Within hybrid DFT (HSE06), substitutional N on the O site in amorphous Ga-Zn-O (Ga:Zn = 1:2) (mean over 5 sites with 1 Ga + 3 Zn around the replaced O) (remark: a learned potential made the glass; not checked against measurements, and a related check on crystals missed; the RPA puts such levels lower in energy) is found to have a (−1/+1) defect level below the bottom of the conduction band of 1.29 eV.
Within hybrid DFT (HSE06), substitutional F on the O site in amorphous In-Ga-O (In:Ga = 1:5) (at an O site originally bonded to Ga at 1.84 Å, Ga at 1.84 Å, Ga at 1.92 Å) (remark: a learned potential made the glass; not checked against measurements; one site in one model; one of its charges may have a lower form; it settled at another place or with other bonds; includes a lasting rearrangement of the glass) is found to have a (−1/+1) defect level below the bottom of the conduction band of -0.55 eV.